Computed values

* amorphous HfO2 with 6.7 OH per nm², reaction C2H6ClOSi* + H* → C2H7ClOSi at a full inhibitor layer of dichlorodimethylsilane (bound by SiMe2Cl2 + H* → SiC2H6Cl* + HCl; 3.3 per nm²), 1.19 nm² cell: transition-state theory on rev-vdW-DF2//r2SCAN+rVV10 (remark: r2SCAN+rVV10 missed its lab check on layers' densities and losses; one patch of a glass that a learned potential made; the loss may only thin the layer; the saddle may be that of another motion) log₁₀ of the net reaction rate per surface site (s⁻¹) at 150 °C, side reactions ignored 5.5, log₁₀ of the net reaction rate per surface site (s⁻¹) at 250 °C, side reactions ignored 7.8, log₁₀ of the net reaction rate per surface site (s⁻¹) at 350 °C, side reactions ignored 8.9, log₁₀ of the net reaction rate per surface site (s⁻¹) at 450 °C, side reactions ignored 9.6